First-principles data

clean NiAl(110), surface Ni atom (bonded to 6 Al and 4 Ni, and to Cl of the adsorbate; 0.1 Å below the adsorbate-free surface's top heavy atom; one of 4 alike) beside reacted PCl3 (split into P (on Al and Ni) and 3 × Cl (on Al and Ni)), adsorbed at a surface density of 1.08 × 10¹⁴ per cm² by RPBE ΔSCF on r2SCAN+rVV10 geometries (remark: its lab check passed, but had no case like this; other products may be lower) -> core-level Ni 2p3/2 binding energy (from the Fermi level, calibrated to one measured line) 852.50 eV, core-level Ni 2p3/2 binding-energy shift (relative to the substrate's own line) -0.37 eV
pristine (010) facet of Pnma NiSi (smallest lattice constant b), surface Ni atom (bonded to 4 Si, and to Si of the adsorbate; level with the adsorbate-free surface's top heavy atom) beside reacted Si2Cl6 (split into Cl4Si2 (on Ni and Si) and 2 × Cl (on Si)), adsorbed at a surface density of 0.89 × 10¹⁴ per cm² by r2SCAN ΔSCF on r2SCAN+rVV10 geometries (remark: its lab check passed, but had no case like this; the thin slab distorts; the surface is metastable, as it has a lower form; its calibration, in a metal, may not carry over; other products may be lower) -> core-level Ni 2p3/2 binding energy (from the Fermi level, calibrated to one measured line) 853.72 eV